Computed values

Task: estimate the EAM (force field) result for FePt4 (I4/m, tetragonal).
Answer: modulus of rigidity (Hill average) 74.38 GPa, VRH-averaged elastic modulus E 205.1 GPa, C11 362.6 GPa, C12 231.1 GPa, C13 249.9 GPa and C33 356.1 GPa

Q: What does HSE06 give for InAl2N3 (P3m1, trigonal)?
A: The cell volume per atom is 12.0 Å³ per atom.

Q: What does GFN1-xTB (tight binding) give for In4NAs3 (P3m1, trigonal) (under an applied pressure of 4.5 GPa)?
A: The frequency of the lowest Γ-point optical mode (negative values denote imaginary frequencies) is -36.06 1/cm.

Q: What does PBEsol give for Cd3TeS2 (C2, monoclinic)?
A: The calculated density is 6.052 g/cc, the average nearest-neighbor distance is 2.580 Å, the unit-cell edge length a is 20.59 Å, the unit-cell parameter b is 4.213 Å, the c is 7.121 Å and the lattice angle β of the conventional cell is 110.0 deg.

Task: estimate the r²SCAN result for ordered Sc3Si0.5Ge0.5C (Fm-3m, cubic) (+1.6% (001) biaxial strain).
Answer: calculated density 3.677 g/cc, average nearest-neighbor distance 2.410 Å, shortest Si nearest-neighbour distance 3.148 Å, distance from silicon to the furthest atom in its first coordination sphere 3.179 Å and ε⊥ (normal to the (001) plane) -0.436 %

Task: estimate the PBEsol result for Ag2In2SeS3 (C2).
Answer: calculated band gap Eg 0.17 eV

Task: estimate the DSH result for LiIrTe2 (P63/mmc).
Answer: calculated lowest direct bandgap 1.269 eV

Q: What does r²SCAN give for InScAl3N5 (R3m)?
A: The frequency of the lowest Γ-point optical mode (negative values denote imaginary frequencies) is 71.27 1/cm, the ε∞ (isotropic average) is 5.247 and the zero-frequency electronic refractive index (directional average) is 2.291.